Computed values

Crystal	Space group	System	Method	Remark	Surface energy σ [J/m2]	measured
Cu2AuSn	Pmmn	(100) surface	PBEsol	-	0.9	-
(1 3 -2) monoclinic W<sub>2</sub>N<sub>3</sub> surface	No. 8	-	r²SCAN	-	2.6	-
(10-14) hexagonal MoCoN<sub>2</sub> surface	No. 194	spin-restricted	PBEsol	-	2.1	-
GaSe	P21/c	(010) surface	r2SCAN+rVV10	-	0.4	-
(10-17) rhombohedral PaRbN<sub>2</sub> surface	No. 166	-	r²SCAN	-	0.7	-
(0 1 0) orthorhombic Al<sub>2</sub>MgO<sub>4</sub> surface	No. 31	-	r²SCAN	-	1.0	Al2MgO4 (spinel, Fd-3m): mean surface energy = 1.8 J/m² (surface enthalpy, derived indirectly, oxide melt solution calorimetry)
(1 0 -1) monoclinic WCrF<sub>6</sub> surface	No. 11	-	r2SCAN+U	-	0.8	-
(2 1 0) cubic Fe<sub>5</sub>Mn surface	No. 216	-	r²SCAN	-	2.2	-
K3As	P63/mmc	(0001) surface	r2SCAN+rVV10	-	0.3	-
(1 -1 0) triclinic Pd<sub>7</sub>CoS<sub>2</sub> surface	No. 1	-	r²SCAN	-	1.2	-
(10-11) trigonal BiInBa surface	No. 156	-	r2SCAN+rVV10	may be polar	0.6	-
NiRuCuZn3	Amm2	(010) surface, no spin	r²SCAN	-	1.8	-
(0 1 0) orthorhombic CuLuO<sub>3</sub> surface	No. 62	-	r2SCAN+U	-	1.2	-
Tl5Te2I	I4/mcm	(001) surface, another cut	r2SCAN+rVV10	-	0.3	-
TiMo	Pm-3m	(210) surface	r²SCAN	-	2.3	-
(1 0 0) tetragonal SnHg<sub>2</sub>S<sub>4</sub> surface	No. 111	-	r2SCAN+rVV10	-	0.4	-
Cs3SI	Pnma	(010) surface	r²SCAN	perhaps lowered by a distortion	0.1	-
(12-32) rhombohedral Th<sub>3</sub>Sb<sub>3</sub>As surface	No. 161	-	r2SCAN+rVV10	may be polar	1.2	-
(1 0 0) monoclinic CuY<sub>3</sub>Te<sub>5</sub> surface	No. 8	a different cut	r²SCAN	perhaps lowered by a distortion	0.4	-
(2 2 -1) monoclinic GaTaHf<sub>3</sub>Si surface	No. 5	-	r²SCAN	-	2.4	-
(0 0 1) orthorhombic Mg<sub>2</sub>AsN<sub>3</sub> surface	No. 36	-	r²SCAN	may be polar	1.8	-
(0 1 0) monoclinic RuHfCa<sub>2</sub>O<sub>6</sub> surface	No. 9	-	r²SCAN	-	1.4	-
(0 0 1) orthorhombic HBO<sub>2</sub> surface	No. 19	-	r2SCAN+rVV10	-	0.5	-
(1 5 0) orthorhombic GaZnCuS<sub>3</sub> surface	No. 20	-	r²SCAN	-	0.7	-